Simulation summary

r2SCAN+rVV10 run on At2Mn [C2/m], Li(i)^× defect, 36-atom cell, At-rich finished: formation energy E_f = -0.05 eV
HSE06 hybrid DFT run on Cd2Hg3S6Zn [P3m1], V(S)^× defect (site 5 of 6), 48-atom cell, from the pure elements (remark: doubtful: it includes the strain energy of another functional's geometry) finished: formation energy E_f = 2.28 eV
r2SCAN meta-GGA run on Cu4Mg3Zr [R-3m], Zr(Mg)^× defect (14-fold site), 32-atom cell, from the pure elements finished: formation energy E_f = 0.12 eV
DFT (PBEsol) run on CuO4Se [C2/c], V(Cu)^× defect, 36-atom cell, from the pure elements finished: formation energy E_f = 2.83 eV
HSE06 hybrid DFT run on Zr2PtNi3Si4 [P-4m2], neutral Ni vacancy (4-fold site), 40-atom cell, from the pure elements (remark: doubtful: it includes the strain energy of another functional's geometry) finished: formation energy E_f = 1.39 eV
DFT (PBEsol) run on Sr2IrGe [Amm2], neutral Ir vacancy, 32-atom cell, from the pure elements finished: formation energy E_f = 0.67 eV
HSE06 hybrid DFT run on Ti2CSi [P63/mmc], neutral C-on-Si antisite, 32-atom cell, from the pure elements (remark: doubtful: it includes the strain energy of another functional's geometry) finished: formation energy E_f = 3.07 eV
r2SCAN+SOC run on Bi2IInSe4 [C2/m], V(Se)^× defect (next to 2 Bi and 1 In), 24-atom cell, from the pure elements (remark: doubtful: it includes the strain energy of another functional's geometry) finished: formation energy E_f = 1.93 eV